Simulation summary

[DFT (PBEsol)] triclinic SrCuO4 (P-1) (remark: doubtful: it relaxed to a cell whose proportions differ from the given one's by over 8%): heat of formation = -1.3 eV per atom